With r2SCAN+SOC, we obtain for neutral phosphorus on the arsenic site (next to 2 Nb and 4 Ta) in Nb₄Ta₂As₃P₃ [Cm] (36-atom cell) a N(E) within ~0.4 eV of E_F of 0.225 states/eV per atom.

With DFT (r2SCAN), we obtain for Ba substituting for Sr (next to 4 Sn and 12 Zn) in Sr2Zn5Sn3 [Cmm2] (1 in 6) a N(E) within ~0.4 eV of E_F of 0.267 states/eV per atom.

With hybrid DFT (HSE06), we obtain for Pd₂BaSb₂ [P4/nmm] a N(E) within ~0.4 eV of E_F of 0.432 states/eV per atom.

Calculations on neutral silicon on the tin site (next to 4 Sn) in ordered Si₀.₅Sn₀.₅ [P2/m] (24-atom cell) with DFT-PBEsol yield a N(E) within ~0.4 eV of E_F of 0.142 states/eV per atom.

With optPBE-vdW, we obtain for the neutral gold vacancy (5-fold site) in Ga₄InAu₃Ba₂ [P4̄m2] (30-atom cell) a N(E) within ~0.4 eV of E_F of 0.526 states/eV per atom.

Calculations on the neutral nickel vacancy (next to 2 Cr and 10 Ni) in Ni₇Cr [Fm3̄m] (32-atom cell) with DFT (r2SCAN) yield a N(E) within ~0.4 eV of E_F of 1.216 states/eV per atom, an electron spin polarization in an energy window around E_F of -26.71 %, a cell spin magnetic moment of 28.03 μB and a largest local magnetic moment (spin contribution) of 2.858 μB.

Calculations on In6Se3S5 [R3m] with DFT (r2SCAN) yield a N(E) within ~0.4 eV of E_F of 0.323 states/eV per atom.

Calculations on RhNiF₆ [P312] with DFT-PBEsol (remark: doubtful: the moment doesn't fit the electron count, so bands are partly filled on this k-mesh) yield a N(E) within ~0.4 eV of E_F of 0.736 states/eV per atom, an electron spin polarization in an energy window around E_F of -39.86 % and a largest local magnetic moment (spin contribution) of 1.731 μB.

Calculations on mercury incorporated on the gold sublattice in Ga₃AuLa₃Ge₂ [P31m] (1 in 6) with r2SCAN+rVV10 yield a N(E) within ~0.4 eV of E_F of 0.444 states/eV per atom.

Calculations on neutral sodium on the thallium site (next to 5 K, 1 Na and 6 Tl) in Tl₁₃Na₃K₈ [R3̄m] (24-atom cell) with HISS yield a N(E) within ~0.4 eV of E_F of 0.336 states/eV per atom.

With hybrid DFT (HSE06), we obtain for bismuth incorporated on the zirconium sublattice (site 1 of 2) in NbTi₃Zr₂N₆ [P3m1] (1 in 8) a N(E) within ~0.4 eV of E_F of 0.293 states/eV per atom.

With DFT (r2SCAN), we obtain for cadmium incorporated on the magnesium sublattice (14-fold site) in La₄Mg₃Ge [P4/mmm] (1 in 12) a N(E) within ~0.4 eV of E_F of 0.904 states/eV per atom.

Calculations on Pt₂TaSi₃ [Pmc2₁] with hybrid DFT (HSE06) yield a N(E) within ~0.4 eV of E_F of 0.233 states/eV per atom.

Calculations on Ni4AuSn [C2/m] with AM05 yield a N(E) within ~0.4 eV of E_F of 1.277 states/eV per atom.

Calculations on HfTe₂ (hafnium ditelluride) [P6₃mc] with mBEEF (remark: doubtful) yield a N(E) within ~0.4 eV of E_F of 0.192 states/eV per atom.

With hybrid DFT (HSE06), we obtain for a neutral native copper interstitial in Al₆Cu₃Ru [P3m1] (40-atom cell) a N(E) within ~0.4 eV of E_F of 0.162 states/eV per atom.

With DFT (r2SCAN), we obtain for neutral gallium on the titanium site (14-fold site) in GaTi₄C₂ [Cmcm] (42-atom cell) a N(E) within ~0.4 eV of E_F of 0.485 states/eV per atom.

Calculations on a neutral Cu-on-W antisite (next to 4 Ag and 8 Al) in W2Ag2CuAl3 [P4mm] (32-atom cell) with rMS-RPBEl yield a N(E) within ~0.4 eV of E_F of 0.562 states/eV per atom.

Calculations on the neutral aluminum vacancy in AlCuY [P6̄2m] (27-atom cell) with MGGAC yield a N(E) within ~0.4 eV of E_F of 0.507 states/eV per atom.

Calculations on HfTe [P6̄m2] with DFT (r2SCAN) yield a N(E) within ~0.4 eV of E_F of 0.166 states/eV per atom.

With r2SCAN+rVV10, we obtain for Y6CoCu5 [Immm] a N(E) within ~0.4 eV of E_F of 0.662 states/eV per atom.

Calculations on Al₅NiHf [P4/mmm] with MS-PBEl yield a N(E) within ~0.4 eV of E_F of 0.386 states/eV per atom.

With DFT-PBEsol, we obtain for indium incorporated on the zinc sublattice (9-fold site) in Zn₅Rh₂La [Immm] (1 in 20) a N(E) within ~0.4 eV of E_F of 0.466 states/eV per atom.

With DFT-PBEsol, we obtain for the neutral nickel vacancy in Ni₄PtCo₄ [I4/mmm] (27-atom cell) a N(E) within ~0.4 eV of E_F of 1.123 states/eV per atom, an electron spin polarization in an energy window around E_F of -55.04 %, a cell spin magnetic moment of 28.2 μB and a largest local magnetic moment (spin contribution) of 1.786 μB.